## ZrO2 in P42/nmc, (100) surface, 16.3 Å film
MACE-MPA-0 (machine-learned potential) results
γ_surf: 0.99 J/m²
experiment: ZrO2 (tetragonal, P42/nmc): mean surface energy = 0.9 J/m² (powder, nanostructure, surface enthalpy, nanocrystalline, area from XRD crystallite size, oxide melt solution calorimetry)

## Zn2Cd2S3Se in Amm2
PBE+D3 results
formation energy from the elements: -0.77 eV/atom

## PtAsCu6 in Fm-3m, Pd on the Pt site (PdPt), site fraction 1/4
PBE results
energy of substitution: 0.21 eV

## Al2In2GaAs2Sb3 in Pm
PBEsol results
formation energy from the elements: -0.15 eV/atom

## Mg2Sn3O8 in C2/m, (100) surface, 4.9 Å slab
PBEsol results
γ_surf: 0.59 J/m²

## CoFe in Cmmm
PBEsol results
electronic density of states near the Fermi level (within about 0.2 eV): 0.858 states/eV per atom
Fermi velocity averaged over the Fermi surface: 3.611 10⁵ m/s
spin polarization near the Fermi level: -64.35 %
largest local magnetic moment (spin contribution): 2.579 μ_B
experiment: Fe0.5Co0.5 (B2, Pm-3m): ordered moment = 3 μB (for Fe, ordered alloy, approximate value, polarised neutron diffraction)

## ZrTiCl8 in P2
PBE+D3(BJ) results
remark: doubtful
hole conductivity effective mass (directional harmonic mean): 1.938 m0

## Zn5SeTe4 in R3m
r2SCAN results
hole conductivity effective mass (directional harmonic mean): 0.245 m0

## L12 MnNi3 in Pm-3m, (111) surface, 6.2 Å film
MEAM (force field) results
γ_surf: 1.56 J/m²

## wolframite-type ScTaO4 in P2/c
LDA results
formation energy from the elements: -3.66 eV/atom

## wurtzite ZnSe in P63mc, (10-10) surface, 3.5 Å film
LDA results
electron affinity χ: 3.73 eV
experiment: ZnSe (F-43m): electron affinity = 4.09 eV (300 K)

## C54 TiSi2
r2SCAN results
electronic density of states near the Fermi level (within about 0.2 eV): 0.343 states/eV per atom

## In3PSb2 in P3m1, (11-20) surface, 4.5 Å slab
PBEsol results
ionization potential: 5.00 eV

## Cs2PbGeI6 in Pmc21
PBE results
mean atomic volume: 46.8 Å³ per atom

## rhombohedral Sb, (0001) surface, 11.1 Å slab
PBEsol results
γ_surf: 0.29 J/m²

## Ti2Ga2SnGe in P4mm, As on the Sn site (AsSn), site fraction 1/4
PBEsol results
a-axis lattice constant: 4.033 angstrom
unit-cell parameter c: 6.415 angstrom
average distance from the dopant site to its 9 nearest neighbors: 2.767 angstrom
relative change in mean atomic volume: -1.431 %

## beta-H2NiO2, two-dimensional crystal, layer count 4
HSE03 results
largest local magnetic moment (spin contribution): 1.727 μ_B

## MgHgZn3S5 in Cm, neutral Hg-on-Zn antisite (HgZn) (site 1 of 3), calculated in a cell of 30 atoms
HSE06@PBE results
calculated max. energy gap near E_F: 1.941 eV
calculated electronic gap between occupied and empty levels: 1.941 eV

## CuI in P3m1, two-dimensional crystal, layer count 3
r2SCAN+D3(BJ) results
electron affinity χ: 2.63 eV
experiment: CuI (F-43m): electron affinity = 3 eV

## elpasolite Cs2NaYF6, Sc on the Y site (ScY), site fraction 1/4
r2SCAN results
a-axis lattice constant: 8.969 angstrom
average distance from the dopant site to its 6 nearest neighbors: 2.042 angstrom
relative change in mean atomic volume: -1.448 %

## TaSnS2 in P6_3/mmc, neutral Ta-site vacancy (VTa), 32-atom simulation cell, with respect to the elemental phases
r2SCAN results
defect formation enthalpy ΔH_f: 4.59 eV

## NiAl, (11-20) film, about 8 Å thick ({110} on the underlying cubic axes)
PBE results
workfunction: 4.29 eV

## HfSn3O8 in Pmmm, neutral O-site vacancy (VO) (site 1 of 4), 24-atom simulation cell, with respect to the elemental phases
PBEsol results
defect formation enthalpy ΔH_f: 4.19 eV

## CdHgSSe in P3m1
r2SCAN results
mean atomic volume: 27.5 Å³ per atom